* rhombohedral ZnRhF₆(10-10) in R-3, #148, 7.2 Å film: DFT-r2SCAN surface energy 0.83 J/m2
* monoclinic LiMgCl₂Br(010) in P2₁/m, #11, 9.4 Å film: DFT-PBEsol surface energy 0.28 J/m2
* FeZn2 in I41/amd, (001) surface, 5.4 Å film: DFT-r2SCAN surface energy 1.91 J/m2
* D019 Co₃Pt(0001), 4.1 Å film: DFT-HSE06 (remark: doubtful: it includes the strain energy of another functional's geometry) surface energy 1.52 J/m2
* tetragonal Hf₅Rh₄Zn(110) in P4/mmm, #123, 9.3 Å film: MACE-MPA-0 (machine-learned potential) surface energy 1.42 J/m2
* tetragonal sodium tetrathiotantalate (Na₃TaS₄) in I-42m, #121, (100) surface, 6.2 Å film: r2SCAN+SOC (remark: doubtful: it includes the strain energy of another functional's geometry) surface energy 0.22 J/m2
* VWSn in I4/mmm, (101) surface, 6.2 Å film: HISS (remark: doubtful: it includes the strain energy of another functional's geometry) surface energy 2.17 J/m2
* CaNi2P4 in Fddd, (100) surface, 3.8 Å film: DFT-r2SCAN surface energy 0.83 J/m2
* La6Sn3O2 in I4/mmm, (101) surface, 14.3 Å film: r2SCAN+D3(BJ) surface energy 0.97 J/m2
* NbMoSi in P-62m, (10-10) surface, 6.0 Å film: DFT-HSE06 (remark: doubtful: it includes the strain energy of another functional's geometry) surface energy 3.00 J/m2
* scheelite-type yttrium orthovanadate(101), 13.7 Å film: DFT-HSE06 surface energy 0.94 J/m2
* monoclinic LaBS₃(100) in P2₁/m, #11, 20.1 Å film: DFT (LDA) (remark: doubtful: it includes the strain energy of another functional's geometry) surface energy 0.33 J/m2
* hexagonal Mg₂PtSn(0001) in P6₃/mmc, #194, 12.6 Å film: DFT-PBEsol surface energy 0.98 J/m2
* tetragonal Ir₃PtAl₄(110) in P4/mmm, #123, 6.2 Å film: DFT-HSE06 (remark: doubtful: it includes the strain energy of another functional's geometry) surface energy 2.32 J/m2
* cubic Ti₆In₂N(111) in Fm-3m, #225, 4.8 Å film: DFT-PBEsol surface energy 1.88 J/m2
* hexagonal PdSn(10-10) in P6₃/mmc, #194, 3.5 Å film: r2SCAN+rVV10 surface energy 1.18 J/m2
* monoclinic MgY₂Te₄(010) in C2/m, #12, 6.4 Å film: DFT (LDA) (remark: doubtful: it includes the strain energy of another functional's geometry) surface energy 0.70 J/m2
* tetragonal CoPt₂Cu(100) in I4/mmm, #139, 7.6 Å film: PET-OMat-S (machine-learned potential) surface energy 1.94 J/m2
* orthorhombic AgCu₂Al(100) in Pmmn, #59, 8.6 Å film: EAM (force field) surface energy 1.23 J/m2
* orthorhombic Ti₃AuAl₂(100) in Cmmm, #65, 5.8 Å film: DFT-HSE06 (remark: doubtful: it includes the strain energy of another functional's geometry) surface energy 1.89 J/m2
* tetragonal U₂Pt₂In(100) in P4/mbm, #127, 11.5 Å film: DFT (LDA) (remark: not the ground state; doubtful: it includes the strain energy of another functional's geometry) surface energy 2.00 J/m2
* hexagonal Sc₃O(11-20) in P6₃22, #182, 11.1 Å film: DFT-HSE06 (remark: doubtful: it includes the strain energy of another functional's geometry) surface energy 1.47 J/m2
* monoclinic Hf₂CoAu(010) in P2₁/m, #11, 4.2 Å film: SevenNet-l3i5 (machine-learned potential) surface energy 1.38 J/m2
* tetragonal Ti₅Co₄Cu(110) in P4/mmm, #123, 8.3 Å film: DFT-r2SCAN (remark: doubtful) surface energy 2.15 J/m2